DFT results

formula; symmetry; case; method; total net spin on carbon atoms [electrons]; total net spin on chlorine atoms [electrons]; total net spin on silicon atoms [electrons]; total net spin on vanadium atoms [electrons]
4H-CSi; P63mc, No. 186; Cl dopant on a C site neighboring a vanadium dopant on a Si site, 4H structure, defect charge +3, electron spin 1/2, C and Si lattice sites both quasicubic, nearly Cs-symmetric; HSE06; -0.01; 0.00; 0.03; 0.97